r²SCAN gives Ta2Ga2Al [C2/c] an average Bader charge of Ta of 0.61 e, an average Bader charge of Ga of -1.09 e and an average Bader charge of Al of 0.95 e.
r²SCAN gives ZrInBa2O6 [No. 123] an average Bader charge of Ba of 1.59 e, an average Bader charge of In of 1.98 e, an average Bader charge of Zr of 2.64 e and an average Bader charge of O of -1.30 e.